clean Rh(111), adsorbed product of the step MoOCl4 → MoOCl3* + Cl*, surface coverage 1.01 nm⁻²
functional: r²SCAN on r²SCAN+rVV10 geometries
remark: the product may have lower forms
work function with the adsorbate present: 5.26 eV

B4 zinc(II) oxide, Ag_{Zn}-Si_{Zn}, charge +2, spin 1/2, about C1 symmetry, nucleus: Zn with 4 O at 1.96 to 2.02 Å, 2.95 Å from the atom with the most spin
functional: PBEsol on HSE06 geometries
remark: the isotropic part lacks core polarization
⁶⁷Zn Fermi contact parameter a: -4.47 MHz
⁶⁷Zn dipolar hyperfine coupling T (A∥ = a_iso + 2T): -1.36 MHz

m-hafnium dioxide, Sc_{Hf}-V_{O}, 4-fold Hf-coordinated O site, mean distance 2.20 Å, total magnetic moment 1 μB for q = 0 and 0 μB for q = -1, metastable configuration for q = 0
functional: HSE06
remark: the host also self-traps holes; such values missed their lab check
PL band width W(0 K) for hole capture by the -1 state: 0.49 eV

C dangling bond with three Si back bonds near the interface of SiO₂ on 4H-SiC{0001} polar faces, 0.8 Å into the 4H-SiC from interface 2, the C face, (000-1), of 4H-SiC against SiO2, total charge +1, reaction: C-F → bare C + F in a nearby bond
functional: HISS
remark: one path at one site in one model; not checked against measurements
energy of the final state relative to the neutral passivated site alone and a hole at the valence edge of 4H-SiC: 2.94 eV

diffusion of Th in the plane of the coincidence interface of Ir(111) with Si-terminated 3C-SiC(111), 4:3 supercell match, relative rotation 30°, with the strain (1.9% and 1.9%) applied to SiC
functional: RPBE
remark: the same calculation in r2SCAN missed its lab check; an idealized interface
activation energy for diffusion along [1̄01] (including any defect formation energy): 3.51 eV
activation energy for diffusion along [12̄1] (including any defect formation energy): 3.51 eV
activation energy in the easiest direction minus the bulk value: 0.65 eV
minimum Q_gb plus segregation energy, relative to lattice diffusion: -1.00 eV

amorphous Ga-Zn oxide (Ga:Zn = 1:5), Zn atom (bonded to 4 O at 1.94 to 2.00 Å) (the 3rd highest in coupling of 3 such), defect-free, quenched sample 7
functional: r²SCAN with semicore states
remark: such values missed their lab check; a learned potential made the glass
⁶⁷Zn C_Q: -11.0 MHz

O/Ru(0001) at θ = 1/4 ML, hcp hollow sites, (2×2), band of the symmetric C-H stretch of CH3 bonded to Ru (one mode per cell) at the reacting site after the step Pt(MeCp)Me3 → Pt(MeCp)Me2* + Me*, in-plane cell area of 1.0 nm²
functional: PBEsol
remark: not checked against measurements; the product may have lower forms
IR band intensity per simulation cell (electric field along the surface normal): 3.5 km/mol

In-Ga-Zn oxide (amorphous, 1:1:4 metal atomic ratio), Zn atom (bonded to 4 O; 2.39 Å from the defect) at interstitial H (charge -1; as a hydroxyl; nearest metals Zn at 2.4 Å, Ga at 2.6 Å, Zn at 2.6 Å, Ga at 2.7 Å and Zn at 2.8 Å)
functional: LAK on r²SCAN geometries
remark: such values missed their lab check; a learned potential made the glass; the structure isn't a minimum in HSE06; it may ionize in a larger cell; metals trap two of the electrons, and in HSE06 such forms are almost never as stable as charge +1; includes a lasting rearrangement of the glass
⁶⁷Zn C_Q: 15.9 MHz

H-covered GaN(000-1), reaction NH2(g) + H* → NH3(g) (abstraction by a radical) at a surface N atom, H on three top atoms in four, 1.05 nm² cell
functional: r²SCAN+rVV10
net charge of the reacting H atom from Bader analysis of the transition state: 0.42 e

gas-phase reaction CoCp(CO)2 + SiH(OSiH3)3 → CoH(CO)2 + Si(OSiH3)3(cyclo[CHCHCHCHCH]), second reactant: a molecular model of a hydride; surface modeled: silica
functional: r²SCAN-D4//ωB97X-D3(BJ)
remark: not checked against measurements
enthalpy of reaction at 298 K: 222.7 kJ mol⁻¹

amorphous In-Zn oxide (In:Zn = 1:2), Zn atom (bonded to 4 O at 1.92 to 2.07 Å) (the higher in coupling of 2 such), defect-free, quenched sample 4
functional: r²SCAN with semicore states
remark: such values missed their lab check; a learned potential made the glass; the sign means little, as η is near 1
⁶⁷Zn C_Q: 22.9 MHz

bare Cu(111), surface Cu atom (bonded to H and 9 Cu, and to C of the adsorbate; 0.4 Å above the adsorbate-free surface's top heavy atom) beside the adsorbed product of the step C5H5* → C5H4* + H* (earlier: Cp is adsorbed alone), coverage 1.14 per nm²
functional: r²SCAN+rVV10
remark: the product may have lower forms
length of the Cu–H bond: 1.75 Å
length of the shortest copper–copper bond: 2.55 Å
longest Cu–Cu bond length: 2.88 Å
interatomic distance of the Cu-C bond (substrate to adsorbate): 2.00 Å

amorphous phase of InGaZnO₄ (3 K/ps quench), O atom (bonded to 1 In, 1 Ga and 1 Zn; to 1 In, 1 Ga and 2 Zn without the defect; 1.95 Å from the defect) at interstitial H (charge +1; as a hydroxyl; nearest metals Ga at 2.4 Å, Zn at 2.5 Å, In at 2.9 Å, Zn at 3.0 Å and Ga at 3.3 Å)
functional: HSE06 on r²SCAN geometries
remark: such values missed their lab check; a learned potential made the glass; the sign means little, as η is near 1
nuclear quadrupole coupling constant C_Q of ¹⁷O: 2.94 MHz

zincblende indium(III) arsenide (F4̄3m, no. 216), point defect Co_{In}, -1 charge state with 3 unpaired e⁻, excluding scattering by free carriers
functional: PBEsol (partly with r²SCAN force constants) + T-matrix and Boltzmann transport
remark: the same calculation in r2SCAN missed its lab check on dopants that give free carriers; the defect's scattering is probably a little low; leaves out scattering by the defect's spin or reorientation; the host's gap nearly or wholly closes in this functional
number density of defects degrading the 300 K lattice thermal conductivity by 10%: 2.7e+19 cm⁻³
number density of defects degrading the 300 K lattice thermal conductivity by 50%: 4.8e+20 cm⁻³

the reaction Zn(Me-amd)(C2H5)* → Zn(C2H5)* + Me-amd* on Ni(111), Me-amd: N,N'-dimethylacetamidinate
functional: RPBE//rev-vdW-DF2
remark: no saddle was found on the path
top of the proposed energy profile, referenced to the adsorbed reactant: 0.00 eV
barrier along the proposed path, relative to the gas-phase reactant: -0.13 eV

titanium trialuminide (TiAl₃) (I4/mmm, no. 139), phosphorus trapped by the aluminum vacancy, most stable Al vacancy site, P with 4 Ti and 8 Al neighbors
functional: r2SCAN
energy quantum of the softest of the three localised phosphorus vibrations with the host held fixed: 22 meV
second-lowest of the three local vibrational mode energies of P (host atoms fixed): 34 meV
highest of the three localised-mode energies of phosphorus (frozen host): 34 meV

gas-phase protolysis Ru(acac)2(CO)2 + HCOOH → Ru(HCOO)(acac)(CO)2 + Hacac, Hacac: acetylacetone (enol), acac: acetylacetonate
functional: ωB97X-D3(BJ)
Ru–O bond distance (reacting bond, first reactant): 2.05 Å
Mayer bond order of the reacting Ru-O bond in the first reactant: 0.96
Hirshfeld charge of Ru in the first reactant: 0.45 e
H–O bond length (reacting bond, second reactant): 0.97 Å
H–O Mayer bond order in the second reactant (reacting bond): 0.95

N2H4 adsorbed on Mo(321) precovered with 3.0 (CH3)3CN per nm², 1.67 nm² cell
functional: RPBE//rev-vdW-DF2
remark: the same calculation in rev-vdW-DF2 missed its lab check on clean surfaces; the layer has a lower arrangement that the search missed; the search may have missed a lower arrangement of the layer; the clean surface's cell may differ in width
change in adsorption energy relative to the clean surface (positive = weaker binding): 0.65 eV

the reaction Ni(Me-amd)2(g) + Al(CH3)3(g) → NiAl(s) + CH3NC(CH3)NCH2(g) + CH3CHNCH3(g) + 3/2 C2H4(g) + HCN(g) + 5/2 H2(g), Me-amd: N,N'-dimethylacetamidinate
functional: CCSD(T) with measured sublimation enthalpies and rev-vdW-DF2's formation energy of the solid
reaction enthalpy ΔH at T = 298 K: 2.11 eV

MoCl adsorbed on Si-terminated Mo3Si(110) precovered with 5.9 O per nm², 1.35 nm² cell
functional: optB88-vdW//rev-vdW-DF2
remark: the same calculation in rev-vdW-DF2 missed its lab check on clean surfaces
formation energy with Mo(s), HCl(g) and H₂(g) as reference states: -1.03 eV
change in adsorption energy relative to the clean surface (positive = weaker binding): -0.18 eV

monoclinic zirconium oxide, vanadium-for-zirconium substitution, total magnetization (μB): 1 for q = +2, 0 for q = +1
functional: r2SCAN
remark: the same atoms are lower as another defect; one charge would lose its carrier to a band
configuration-coordinate difference ΔQ between the q = +2 and q = +1 equilibrium geometries: 2.21 amu^½ Å
maximum ionic displacement between the +2 and +1 charge states: 0.17 Å

reaction Si2H6* → SiH3SiH2* + H* on Si-terminated IrSi(011) (axes b < a < c) precovered with 4.4 PF3 per nm², in-plane cell area 1.57 nm²
functional: r²SCAN+rVV10//rev-vdW-DF2
remark: not checked against measurements; the surface itself rearranges; a bond is so stretched that an adsorbate may be little more than its pieces
reaction energy E_rxn, non-interacting separate adsorbates: -1.05 eV

N_O point defect close to the interface of amorphous Al₂O₃ on amorphous InGaZn₄O₇, mixed Al/Ga/Zn coordination (1/1/2), 0.3 Å inside a-Al₂O₃ from interface 1
functional: HSE06
remark: one site in one model
total spin magnetization in charge state +2: 1 μB
shortest bond distance from the N atom, to a neighbouring O, charge state +2: 1.362 Å
net atomic charge on the N atom from IAO population analysis, charge state +2: -0.31 e
Hirshfeld spin moment of the N atom carrying the most spin, charge state +2: 0.64 μB

In-Ga-O in the amorphous phase (In:Ga at. ratio 2:1), O atom (bonded to 3 In and 1 Ga at 1.84 to 2.34 Å), quenched structure 6, no defects
functional: LAK on r²SCAN geometries
remark: such values missed their lab check; a learned potential made the glass
nuclear quadrupole coupling constant C_Q of ¹⁷O: -2.80 MHz

In-Ga-O in the amorphous phase (In:Ga at. ratio 1:5), Ga atom (with a share of the trapped electrons; neighbours O at 1.90, 1.96 and 2.08 Å; nearest metal In at 2.66 Å; 1.69 Å from the defect) at an O vacancy holding one H (charge -1; as H on metal; the missing O was bonded to 1 In and 2 Ga; nearest metals Ga at 1.7 Å, In at 1.9 Å, Ga at 2.1 Å, Ga at 3.1 Å and Ga at 3.6 Å)
functional: HSE06 ΔSCF on r²SCAN geometries
remark: not checked against measurements; a learned potential made the glass; metals trap two of the electrons, and in HSE06 such forms are almost never as stable as charge +1; without the cell's charged background, about 0.2 eV higher per unit of positive charge
core-electron binding energy shift ΔCEBE of Ga 2p from the Ga mean in the defect-free film: -0.19 eV

α-quartz SiO2(0001) with 9.7 F per nm², etch step (*O)SiF3 + CF4(g) → *OCF3 + SiF4(g) (CF4 breaking the last Si-O back bond; once the site has reacted with 1 HF), 1.44 nm² cell
functional: transition-state theory on HSE06-D3(BJ)//r²SCAN+rVV10 with a ωB97M-V cluster correction
remark: r2SCAN+rVV10 missed its lab check on barriers
decadic logarithm of the barrier-crossing frequency per vacant site in s⁻¹ from the gas at 1 Torr and 25 °C: -73.1
decadic logarithm of the barrier-crossing frequency per vacant site in s⁻¹ from the gas at 1 Torr and 250 °C: -41.5
decadic logarithm of the barrier-crossing frequency per vacant site in s⁻¹ from the gas at 1 Torr and 600 °C: -24.5
decadic logarithm of the barrier-crossing rate constant in s⁻¹ from the adsorbed state at 25 °C: -64.8

diamond cubic silicon, S_{Si}-Cᵢ, most favourable atomic arrangement for each defect charge
functional: HSE06
lowest of the three principal elastic dipole components, charge +1, Fermi level pinned to the VBM (positive = lattice dilation): -3.9 eV
middle of the three eigenvalues of the elastic dipole P, charge state q = +1, Fermi level pinned at the VBM, P > 0 for expansion: 1.0 eV
maximum eigenvalue of the elastic dipole tensor P_ij for q = +1 and E_F = E_VBM (positive = expansive): 14.1 eV

gaseous Ti(NH3), name: amminetitanium
functional: binary-encounter-Bethe (BEB) theory on G0W0 levels//ωB97X-D3(BJ)
remark: not checked against measurements
peak electron-impact TICS: 10.2 Å²
electron energy at the peak of the ionisation cross section: 50 eV

AlCl2F adsorbed on Al/Ir-terminated IrAl(110) precovered with 11.7 F per nm², 1.02 nm² cell
functional: rev-vdW-DF2
remark: the surface itself rearranges; an adsorbed state may be short-lived; the layer has a lower arrangement that the search missed; may include a further rebuilding of the surface
nearest-neighbour Al_ads–Ir_surf distance: 2.46 Å
shortest adsorbate-surface Al-Al bond length: 2.84 Å
nearest-neighbour Cl_ads–Al_surf distance: 2.44 Å
nearest-neighbour Cl_ads–Ir_surf distance: 2.56 Å
nearest-neighbour F_ads–Al_surf distance: 1.80 Å
longest Al-Cl bond length in the adsorbate: 2.42 Å

cobalt (Co) (P6₃/mmc, no. 194), substitutional Bi solute on the Co site at the core of a basal-slip ⟨a⟩ edge dislocation, Burgers vector b = 1/3⟨11-20⟩, dislocation line ∥ ⟨1-100⟩, glide plane (0001), defect spacing along the line 8.7 Å
functional: RPBE
remark: the same calculation in r2SCAN missed its lab check in other metals
E_b to the dislocation, positive if attractive: 0.89 eV

beta-gallia (C2/m, no. 12), Li_{Ga}-V_{O}, charge +2, spin 1, on the Ga site with 4 O at a mean 1.84 Å and the O site with 3 Ga at a mean 1.91 Å, about Cs symmetry, nucleus: Ga with 6 O at 1.92 to 2.06 Å, 2.02 Å from the atom with the most spin, mean of 2 alike
functional: DD-PBE0 on HSE06 geometries
atomic spin population (Voronoi partitioning): -0.006 electrons

OH-terminated α-Al₂O₃(0001) with a bridging-OH coverage of 15.3 per nm², reaction O-H* + AlMe3 → O-AlMe2* + CH4 (first ligand exchange), A = 1.37 nm² per surface cell
functional: RPBE//r²SCAN+rVV10
remark: not checked against measurements
reaction energy at the most stable site found, from separated reactants to separated products: -1.72 eV